Calculated properties

Al₂SeSi (110) (I4̄2d), 10.1 Å thick / LDA / electron affinity: 4.71 eV
Bi₂F₁₂Mg (P1̄), Cl at the F position (site 4 of 6), substituted fraction x = 1/24 / HSE06+D3(BJ) (remark: doubtful: it includes the strain energy of another functional's geometry) / substitution energy: 2.27 eV